Simulation summary

ordered Mg0.8Zn0.2S0.8Se0.2 (P1) / PET-OMat-S (machine-learned potential) (remark: without LO-TO splitting) / ω_max(Γ): 331 cm-1
Ag5Se2Cl (C2/m) / DFT-HSE06 / cell volume per atom: 22.7 Å³/atom